Computed values

formula, space group, system, observed, theory, remark, γ_surf [J m-2]
monoclinic zirconium titanate, P2/c, "(010) surface, film thickness 11.0 Å", -, vdW-DF-cx, doubtful: it includes the strain energy of another functional's geometry, 1.73
tetragonal MoNW, I4_1md, "(110) surface, film thickness 7.5 Å", -, DFT (PBE), -, 2.80
orthorhombic Si4TiV, Amm2, "(010) surface, film thickness 8.6 Å", -, PET-OMAD-S (machine-learned potential), -, 1.99
monoclinic hafnium zirconate, Pc, "(010) surface, film thickness 10.5 Å", -, SevenNet-l3i5 (machine-learned potential), "doubtful: the cells may differ in a second way, such as a distortion that only some of them made, so their differences needn't come from the stated change", 0.99
cubic aluminium, Fm-3m, "(001) surface, film thickness 10.0 Å", Al (Fm-3m): mean surface energy 0.98 J/m² (solid-vapor surface), DFT (PBEsol), -, 1.13
AlCZr2 MAX phase, -, "(10-10) surface, film thickness 11.4 Å", -, DFT (r2SCAN), -, 2.29
trigonal AsGa3P2, P3m1, "(11-20) surface, film thickness 5.8 Å", -, DFT (PBEsol), -, 0.84
tetragonal LiO6ReSr2, I4/m, "(100) surface, film thickness 11.0 Å", -, DFT (PBE), doubtful: it includes the strain energy of another functional's geometry, 1.10
orthorhombic Al2LaO6Sc, Imm2, "(100) surface, film thickness 10.6 Å", -, DFT-LDA, doubtful: it includes the strain energy of another functional's geometry, 1.54
Co, Fm-3m, "(001) surface, 20.8 Å film", "Co (Fm-3m): mean surface energy 1.95 J/m² (solid-vapour, near melting point)", WC, doubtful: it includes the strain energy of another functional's geometry, 2.90
Rb2S3, Cmc21, "(100) surface, 7.4 Å film", -, DFT (PBE), doubtful: it includes the strain energy of another functional's geometry, 0.27
galena (PbS), Fm-3m, "(001) surface, 15.0 Å film", -, SCAN, doubtful: it includes the strain energy of another functional's geometry, 0.26
Ga3Al2P2As3, R3m, "(11-20) surface, 4.0 Å film", -, SCAN, doubtful: it includes the strain energy of another functional's geometry, 0.66
cubic indium metal, Fm-3m, "(001) surface, film thickness 21.6 Å", In (I4/mmm): mean surface energy 0.63 J/m² (generally measured just below the melting point), PW91, doubtful: it includes the strain energy of another functional's geometry, 0.26
orthorhombic HfNbO4, Pmmn, "(100) surface, film thickness 5.4 Å", -, PW91, doubtful: it includes the strain energy of another functional's geometry, 1.28
L12 In3Y, -, "(111) surface, film thickness 8.1 Å", -, DFT (PBE), -, 0.70
InSn, P63/mmc, "(10-10) surface, 15.9 Å film", -, DFT (r2SCAN), -, 0.49
orthorhombic Sn2Zr, Fddd, "(010) surface, film thickness 12.1 Å", -, DFT (r2SCAN), doubtful: it includes the strain energy of another functional's geometry, 1.13
trigonal N2VW, P-3m1, "(10-10) surface, film thickness 9.7 Å", -, WC, doubtful: it includes the strain energy of another functional's geometry, 2.51
orthorhombic CdMg2Te5Zn2, Imm2, "(010) surface, film thickness 4.4 Å", -, DFT-LDA, doubtful: it includes the strain energy of another functional's geometry, 0.38
hexagonal close-packed lanthanum metal, -, "(0001) surface, film thickness 14.9 Å", -, rev-vdW-DF2, doubtful: it includes the strain energy of another functional's geometry, 0.87
Ga2AlP2Sb, I-4m2, "(100) surface, 8.1 Å film", -, DFT (PBE), -, 0.60
monoclinic Al4Mg, C2/m, "(001) surface, film thickness 6.2 Å", -, MEAM (force field), -, 0.78
orthorhombic NbO4Ti, Cmmm, "(010) surface, film thickness 3.4 Å", -, DFT (PBE), -, 0.92
orthorhombic AlGaO3, Pmn2_1, "(100) surface, film thickness 10.7 Å", -, PBE+D3(BJ), doubtful: it includes the strain energy of another functional's geometry, 1.24
tetragonal Pb2SSe, P4/nmm, "(100) surface, film thickness 8.6 Å", -, PW91, doubtful: it includes the strain energy of another functional's geometry, 0.24
m-zirconium(IV) oxide, -, "(001) surface, film thickness 5.3 Å", "ZrO2 (monoclinic, P21/c): mean surface energy 2.9 J/m² (surface enthalpy, hydrated surface, averaged over facets, calorimetry on nanoparticles)", DFT (r2SCAN), "doubtful: the cells may differ in a second way, such as a distortion that only some of them made, so their differences needn't come from the stated change", 1.37
tetragonal AgIn4Ni, I422, "(100) surface, film thickness 13.6 Å", -, DFT (PBE), -, 0.51
NbW, Cmmm, "(010) surface, 13.5 Å film", -, r²SCAN+SOC, -, 2.82
rock-salt HfN, Fm-3m, "(001) surface, 6.8 Å film", -, PET-MAD-S 1.6 (machine-learned potential), -, 1.45
orthorhombic GeSiTi, Fdd2, "(010) surface, film thickness 10.8 Å", -, PET-OMAD-S (machine-learned potential), -, 1.85
trigonal Bi2NiPd, P-3m1, "(11-20) surface, film thickness 4.2 Å", -, DFT (PBEsol), -, 0.68